At the r2SCAN level, GaZnEr (space group P6₃/mmc) shows a formation energy from the elements of -0.64 eV atom⁻¹.

According to r2SCAN, Ta2Rh3Ir3 (space group Pmmm) has a formation energy from the elements of -0.71 eV atom⁻¹.

According to r2SCAN, Al₄Ir₅Sc (space group P4/mmm) has a formation energy from the elements of -1.05 eV atom⁻¹.

According to r²SCAN+rVV10, C₁₅H₉BrMnN₃O₃ (space group P1̄) has a formation energy from the elements of -0.23 eV atom⁻¹.

At the r²SCAN+U level, Co₂NdBaO₅ (space group P4/mmm) shows a formation energy from the elements of -2.33 eV atom⁻¹.

At the r2SCAN level, ZnB₃O₇H₃ (space group P2₁/c) shows a formation energy from the elements of -1.98 eV atom⁻¹.

According to r2SCAN, Sc2Ag4In3 (space group P-3m1) has a formation energy from the elements of -0.26 eV atom⁻¹.

At the r²SCAN+U+rVV10 level, AuFe₂CsBr₈ (space group C2/m) shows a formation energy from the elements of -0.76 eV atom⁻¹.

According to r²SCAN+rVV10, C26H20B2Cl2N4O4 (space group P-1) has a formation energy from the elements of -0.24 eV atom⁻¹.

At the r²SCAN+U level, VO₂ (space group Imm2) shows a formation energy from the elements of -2.44 eV atom⁻¹. In the lab, V2O4 (P21/c) shows a formation enthalpy of -342 kcal/mol (298 K).

At the r2SCAN level, NbCo5Al4 (space group P4/mmm) shows a formation energy from the elements of -0.45 eV atom⁻¹.

At the r2SCAN level, CeFe4Sb12 (space group Im-3) shows a formation energy from the elements of -0.12 eV atom⁻¹.

According to r2SCAN, Sn₂Mg₆N (space group Fm3̄m) has a formation energy from the elements of -0.38 eV atom⁻¹.

According to r²SCAN+rVV10, AcAgS2 (space group P-421m) has a formation energy from the elements of -1.59 eV atom⁻¹.

At the r2SCAN level, ZnPd₂La₂ (space group P4/mbm) shows a formation energy from the elements of -0.73 eV atom⁻¹.

At the r²SCAN+rVV10 level, GaScK₂Br₆ (space group R3̄) shows a formation energy from the elements of -1.67 eV atom⁻¹.

At the r²SCAN+rVV10 level, Rb4Pa3US12 (space group Im-3m) shows a formation energy from the elements of -1.76 eV atom⁻¹.

According to r2SCAN, In₇Ba (space group P4/mmm) has a formation energy from the elements of -0.33 eV atom⁻¹.

At the r2SCAN level, FeW₄V₅ (space group P4/mmm) shows a formation energy from the elements of -0.07 eV atom⁻¹.

At the r2SCAN level, Ga₉Pt₂Tm₃ (space group Immm) shows a formation energy from the elements of -0.74 eV atom⁻¹.

According to r2SCAN, ThPbRa₂O₆ (space group R3̄) has a formation energy from the elements of -2.74 eV atom⁻¹.

At the r2SCAN level, La₂GeSi (space group Cmc2₁) shows a formation energy from the elements of -0.87 eV atom⁻¹.

According to r²SCAN+rVV10, Ag₃BaTe₃ (space group P6₃/m) has a formation energy from the elements of -0.57 eV atom⁻¹.

At the r²SCAN+U+rVV10 level, W₂NI₈ (space group P1̄) shows a formation energy from the elements of -0.08 eV atom⁻¹.

At the r2SCAN level, Pt₃PdSi₂ (space group Pmc2₁) shows a formation energy from the elements of -0.70 eV atom⁻¹.

According to r²SCAN+rVV10, SrTiSb2 (space group R-3m) has a formation energy from the elements of -0.81 eV atom⁻¹.

According to r²SCAN+U+rVV10, RhCo₂KCl₈ (space group R3̄) has a formation energy from the elements of -1.12 eV atom⁻¹.

At the r2SCAN level, Pd₆YSi₄ (space group P6̄m2) shows a formation energy from the elements of -0.80 eV atom⁻¹.

At the r2SCAN level, Ag2Ga3 (space group C2/c) shows a formation energy from the elements of 0.08 eV atom⁻¹.

According to r²SCAN+U, CoCuYBaO₅ (space group P4/nmm) has a formation energy from the elements of -2.32 eV atom⁻¹.

According to r²SCAN+rVV10, C₃₀H₃₂N₆O₂ (space group P1̄) has a formation energy from the elements of -0.06 eV atom⁻¹.

According to r2SCAN, GaAu₅Ba₂ (space group I4mm) has a formation energy from the elements of -0.62 eV atom⁻¹.